DFT results

the reaction CH2CH* → CH2C* + H* on Si-terminated IrSi(011) (axes b < a < c) by harmonic transition-state theory on r2SCAN+rVV10//rev-vdW-DF2 (remark: the same calculation in rev-vdW-DF2 missed its lab check on barriers) → log10 of the forward rate constant in s⁻¹ (200 °C) -1.0, log10 of the forward rate constant in s⁻¹ (300 °C) 1.6, log10 of the forward rate constant in s⁻¹ (400 °C) 3.4, log10 of the backward rate constant in s⁻¹ (300 °C, per site at unit coverages) 5.0
non-crystalline SiO2 with 4.1 surface OH groups per square nanometer, reaction O-H* + Hf(MeCp)2Me(OMe) → O-Hf(MeCp)2Me* + MeOH (Hf(MeCp)2Me(OMe) = methoxo(methyl)bis(methylcyclopentadienyl)hafnium) at a full inhibitor layer of (dimethylamino)trimethylsilane (bound by SiMe3(NMe2) + H* → SiC3H9* + C2H7N; 2.8 per nm²), simulation cell cross-section 1.45 nm² by ωB97M-V//r2SCAN+rVV10 (remark: not checked against measurements; a spectator ligand has slipped on or left its metal; one patch of a glass that a learned potential made; the slab has a lower form) → reaction energy (from the separated reactants to the adsorbed products) 1.98 eV
In2O3:Tl (Ia-3, 6.25% of In sites, [Tl] = 1.9×10²¹ cm⁻³), periodically repeated neutral dopants, site with 6 O neighbors and point symmetry 2, r2SCAN lattice constants of the pristine host, no SOC by TASK on r2SCAN geometries (remark: not checked against measurements; another form is close in energy, and other methods may prefer it; other states lie between the host-like edges) → calculated gap between the doped cell's filled and empty bands (at the sampled k-points) 2.346 eV
reaction Al(CH3CH(CH2)CH3)(EtCp)* → Al(EtCp)* + CH3CH(CH2)CH3* on Al/Co-terminated CoAl(110) by harmonic transition-state theory on RPBE//rev-vdW-DF2 (remark: the program warned about an electronic state) → log10 of the forward rate constant in s⁻¹ (200 °C) -1.0, log10 of the forward rate constant in s⁻¹ (300 °C) 1.3, log10 of the forward rate constant in s⁻¹ (400 °C) 2.9
uncovered (111) face of aluminum, Cl atom (bonded to Al of the surface) of reacted HCl (split into Cl (on Al) and H (on Al)), adsorption density 0.91 nm⁻² by r2SCAN+rVV10 (remark: other products may be lower) → bond length Cl-Al (to the surface) 2.18 Å, height above the adsorbate-free surface's top heavy atom 2.6 Å
Al2O3/SiO2 on Si(001), O atom (bonded to 2 Si at 1.63 to 1.65 Å with an angle of 150°; 1.7 Å from the defect's centre; 0.1 Å into the amorphous SiO2 from the Si/SiO2 interface at the channel's lower face) at a Si dangling bond (backed by two Si and one O) (charge 0; spin moment 1 μB; 0.5 Å into the Si from the Si/SiO2 interface at the channel's lower face) in a stack by PBEsol ΔSCF on HSE06 geometries (remark: atoms' shifts narrowly missed their lab check; one small model of the interface) → initial-state part of the O 1s shift (relative to the mean line inside the amorphous SiO2 on the channel's upper face without the defect) -0.08 eV, final-state (screening) part of the O 1s shift (relative to the mean line inside the amorphous SiO2 on the channel's upper face without the defect) -1.29 eV
Cd-doped monoclinic HfO2 (P21/c) with Cd on 9.38% of cation sites and charge-compensating vacancies on 4.69% of O sites, stress-free, Hf29Cd3O61 SQS supercell, one configuration by DFT (LDA) → mean static permittivity (at fixed strain) 17.5, lowest principal static permittivity (at fixed strain) 15.1, middle principal static permittivity (at fixed strain) 18.1, highest principal static permittivity (at fixed strain) 19.4
gas-phase dissociative ionization e⁻ + SnMe2I → SnMeI⁺ + CH3 + 2 e⁻ by PBE0-D3(BJ)//ωB97X-D3(BJ) (remark: not checked against measurements) → thermochemical threshold energy at 0 K 9.56 eV
non-crystalline InGaZnO4 formed by cooling at 270 kelvin per picosecond, Ga atom (neighbours O at 1.83, 1.86, 1.88 and 1.95 Å; nearest metal Ga at 2.96 Å; 2.15 Å from the defect) at an O vacancy (charge +2; the missing O was bonded to 1 In, 2 Ga and 1 Zn; nearest metals Ga at 2.1 Å, In at 2.2 Å, Ga at 2.3 Å, Zn at 2.4 Å and Ga at 3.6 Å) by DFT (r2SCAN) (remark: such values missed their lab check; a learned potential made the glass) → quadrupole coupling C_Q of ⁷¹Ga 47.6 MHz, field-gradient asymmetry η 0.30
vacuum-separated ZrO2 (101) slab containing 7 cation planes and constructed from the nonpolar orthorhombic structure (space group Pbcn), indices in the a, b, c = 5.0, 5.6, 5.2 Å setting, adsorbate-free by one-shot HSE06 on r2SCAN+rVV10 orbitals and geometries (remark: this method missed its lab check; the Pbcn crystal isn't quite a minimum; the k-mesh can miss a band edge) → ionisation energy (from the bulk band edge, face with the higher vacuum level) 7.53 eV, ionisation energy (from the bulk band edge, face with the lower vacuum level) 6.93 eV
homogeneous gas-phase silylation step SiH2Cl2 + SiHCl3 → SiH2ClSiCl3 + HCl by CCSD(T)//ωB97X-D3(BJ) (remark: not checked against measurements) → activation enthalpy at 298 K (from separated reactants, singlet path) 269.1 kJ/mol
gas-phase ligand exchange TiCpCl3 + Al(CH3)3 → Ti(CH3)CpCl2 + Al(CH3)2Cl by ωB97X-D3(BJ) → Ti-Cl distance (reacting bond in the first reactant) 2.21 Å, Ti-Cl Mayer bond order (reacting bond in the first reactant) 1.14, Hirshfeld charge on the Ti in the first reactant 0.35 e, Al-C distance (reacting bond in the second reactant) 1.96 Å, Al-C Mayer bond order (reacting bond in the second reactant) 1.05, Hirshfeld charge on the Al in the second reactant 0.59 e